Computed values

* diffusion of the pair of substitutional S and a vacancy on Ir sites along the Σ3 (112)[1-10] symmetric tilt grain boundary in CsCl-type IrAl: RPBE (remark: not checked against measurements; a path might leave an antisite behind; a lower path may exist) barrier height for diffusive migration along [11-1] 4.27 eV, minimum migration barrier over directions, relative to the bulk value -0.62 eV, migration barrier in the easiest direction minus the bulk's, plus the segregation energy -1.48 eV
* ZrC (Fm-3m), W migration by the interstitial mechanism: optB86b-vdW on r2SCAN geometries (remark: not checked against measurements) activation energy for migration in three dimensions 1.02 eV, solution energy at the highest saddle point, relative to bulk W 9.88 eV
* AuAl2 (#225), silicon diffusion by exchange with a vacancy, substitutional on the Al site, paired with V_Al: optB86b-vdW on r2SCAN geometries (remark: not checked against measurements; activation energies built on it missed their lab check) activation energy for migration in three dimensions 1.08 eV, E_saddle,max (solute hops) − E_min (solute–vacancy pair) 1.08 eV
* RuSi (#221), zinc diffusion by exchange with a vacancy, substitutional on the Si site, paired with V_Si: RPBE on r2SCAN geometries (remark: not checked against measurements; activation energies built on it missed their lab check) activation energy for migration in three dimensions 1.76 eV, E_saddle,max (solute hops) − E_min (solute–vacancy pair) 1.76 eV